Within r2SCAN meta-GGA, Mg6TeS5 [Cm] is found to have a mean clamped-ion dielectric constant of 4.035 and a mean long-wavelength refractive index of 2.009.

Within SevenNet-l3i5 (machine-learned potential), CoNiCu10 [C2/m] is found to have an aggregate shear-wave velocity V_S of 2.333 km s⁻¹ and a Debye temperature Θ_D from the average sound velocity of 345.4 K.

CSe2 [Pa-3] was studied in HSE06+D3, where its V/N equals 34.5 Å3/atom.

Within optB86b-vdW, HfThCl8 [I-4m2] (+1% biaxial strain in the (110) plane) is found to have a computed smallest direct gap of 3.378 eV.

Within PBEsol+D3(BJ), zinc-blende ZnTe (+1.2% uniaxial strain along [001]) is found to have a strain energy E_s of 0.443 meV/atom and a uniaxial stress σ (positive in tension) of 0.451 GPa.

Within HSE06+D3, TeBr3 [Cm] is found to have a minimum optical phonon frequency ω_min at the Γ point (imaginary modes negative) of 21.60 cm-1.

Ag2CdZn3Al2S8 [P1] was studied in r²SCAN+SOC (remark: doubtful), where its hole eff. mass (directional harmonic avg.) equals 0.803 mₑ.

Within HSE06 hybrid DFT, RbLiMg3O4 [Cm] is found to have a formation energy of -2.28 eV per atom.